Simulation summary

We ran r2SCAN on r2SCAN+rVV10 geometries on a surface Ru atom (bonded to 9 Ru, and to Hf of the adsorbate; 1.2 Å below the adsorbate-free surface's top heavy atom) beside the adsorbed product of the step HfCl4 → HfCl3* + Cl* on 0.25 ML O(hcp)/Ru(0001)-(2×2) (surface coverage 0.99 nm⁻²) (remark: the product may have lower forms) and found that its ground-state Bader charge of Ru is -0.27 e and its final-state Bader charge of Ru, including the core-hole charge is -0.54 e.

When vacancy-mediated migration of ruthenium in cubic W in #223 (replacing tungsten, with a tungsten-site vacancy as its partner) is calculated with r2SCAN meta-GGA, the net atomic charge of Ru from Bader analysis, lowest-energy state is -0.97 e, the magnetic moment of Ru in the lowest-energy state is 0.0 Bohr magnetons, the defect-induced volume change upon relaxation, lowest-energy state is -9.2 Å3 and the nearest ruthenium-tungsten separation in the lowest-energy state is 2.73 Å.

We ran r2SCAN meta-GGA on an additional ruthenium atom in the amorphous Zn2SiO4 matrix (q = -1, ensemble mean over amorphous models, lowest-energy site in each) (remark: a learned potential made the glass; charge or spin leaves the guest in some cells) and found that its atoms-in-molecules (AIM) charge on Ru is 0.32 e and its spin moment of the whole cell (N↑ − N↓) is 1 Bohr magnetons.

When Ru at an Ta site in a-Ta50N32O18 (arithmetic mean over sites) is calculated with r2SCAN meta-GGA (remark: a learned potential made the glass), the atoms-in-molecules (AIM) charge on Ru is -0.06 e, the Bader region volume of the Ru atom is 15.9 Å3, the Ru magnetic moment is 0.0 Bohr magnetons and the nearest-neighbour distance from Ru is 2.06 Å.

We ran r2SCAN meta-GGA on an Ru atom dissolved interstitially in amorphous SiOCN with 11% H content (q = -1, ensemble mean over amorphous models, lowest-energy site in each) (remark: the glass is a bond-switching model) and found that its atoms-in-molecules (AIM) charge on Ru is -0.20 e and its spin moment of the whole cell (N↑ − N↓) is 1 Bohr magnetons.

When a Ru atom (bonded to 9 Ru at 2.55 to 2.75 Å; in the electrode's outer plane) in a stack of Ru(0001)/amorphous SiO2/Ru(0001) with an excess of 1.1 O atoms nm⁻² is calculated with r2SCAN meta-GGA (remark: one small model of the interface), the ground-state Bader charge of Ru is -0.01 e.

We ran r2SCAN meta-GGA on Ru migration by the vacancy mechanism in NbC in Fm-3m (on Nb's site, paired with a vacancy of Nb) and found that its net atomic charge of Ru from Bader analysis, lowest-energy state is 0.70 e, its magnetic moment of Ru in the lowest-energy state is 0.0 Bohr magnetons, its defect-induced volume change upon relaxation, lowest-energy state is -5.1 Å3 and its nearest ruthenium-carbon separation in the lowest-energy state is 2.18 Å.

We ran r2SCAN on r2SCAN+rVV10 geometries on a surface Ru atom (bonded to 6 Al and 4 Ru, and to Br of the adsorbate; 0.1 Å above the adsorbate-free surface's top heavy atom; one of 4 alike) beside intact adsorbed TiBr4 on clean RuAl(110) (surface coverage 1.00 nm⁻²) (remark: partly dissociated, with a bond stretched by over 18%; at best metastable, as a reacted form is lower) and found that its ground-state Bader charge of Ru is -1.52 e, its final-state Bader charge of Ru, including the core-hole charge is -1.40 e and its range (max − min) of Ru 3d5/2 shifts over like atoms in the initial-state approximation is 0.07 eV.

When Ru(i) in tetragonal WSi2 in #139 is calculated with r2SCAN meta-GGA, the partial charge on ruthenium from Bader analysis is -2.77 e, the local magnetic moment on Ru is 0.0 Bohr magnetons, the Ω_rel is 26.5 Å3, the shortest ruthenium-silicon distance is 2.14 Å and the shortest ruthenium-tungsten distance is 2.66 Å.

We ran r2SCAN on r2SCAN+rVV10 geometries on a Ru atom (bonded to H and 10 C) of intact adsorbed Ru(EtCp)2 on Ir(111), with a quarter layer of O in fcc hollows (2×2) (coverage 0.98 per nm²) (remark: partly dissociated, with a bond stretched by over 18%) and found that its ground-state Bader charge of Ru is 0.65 e, its final-state Bader charge of Ru, including the core-hole charge is 0.36 e and its core-hole-induced increase in the adsorbate's Bader electron count (overestimates CT) is 0.68.

When Ru on Ta's site in amorphous Ta36Si14N50 (mean over sites) is calculated with r2SCAN meta-GGA (remark: a learned potential made the glass), the atoms-in-molecules (AIM) charge on Ru is 0.52 e, the Bader region volume of the Ru atom is 13.7 Å3, the Ru magnetic moment is 0.0 Bohr magnetons and the nearest-neighbour distance from Ru is 2.09 Å.

When Ru(V) in trigonal V2N in #162 is calculated with r2SCAN meta-GGA, the partial charge on ruthenium from Bader analysis is -0.26 e, the local magnetic moment on Ru is 0.0 Bohr magnetons, the Ω_rel is 1.7 Å3 and the shortest ruthenium-nitrogen distance is 2.00 Å.

When an extra Ru atom in amorphous MgSiO3 (charge +2, mean over cells' lowest sites) is calculated with r2SCAN meta-GGA (remark: a learned potential made the glass), the atoms-in-molecules (AIM) charge on Ru is 1.08 e and the spin moment of the whole cell (N↑ − N↓) is 1 Bohr magnetons.

When single Ru atom on free-standing monolayer 1H-WSe2 with one Se of the top layer substituted by O (as-landed position, atom supplied from below) is calculated with r2SCAN+rVV10, the atoms-in-molecules (AIM) charge on Ru is 0.20 e, the site-projected moment of Ru (Hirshfeld scheme) is 1.44 Bohr magnetons, the spin moment of the whole cell (N↑ − N↓) is 2 Bohr magnetons, the distance of closest approach between Ru and Se atoms is 2.35 Å and the distance of closest approach between Ru and W atoms is 2.75 Å.

We ran r2SCAN meta-GGA on an extra Ru atom in amorphous W50Si20N30 (relaxed from the largest voids, mean over sites) (remark: a learned potential made the glass) and found that its net Bader charge on Ru in the relaxed resting position is -0.46 e, its Ru Bader volume at the local minimum is 15.4 Å3, its local moment on the Ru atom at its resting site is 0.0 Bohr magnetons and its nearest-neighbor distance of Ru in the relaxed structure is 2.14 Å.

We ran r2SCAN+rVV10 on single Ru atom on a freestanding h-BN sheet, one layer thick, with one N atom removed (at the site where it settles coming from above) and found that its atoms-in-molecules (AIM) charge on Ru is -0.45 e, its site-projected moment of Ru (Hirshfeld scheme) is 0.93 Bohr magnetons, its spin moment of the whole cell (N↑ − N↓) is 1 Bohr magnetons and its distance of closest approach between Ru and B atoms is 1.97 Å.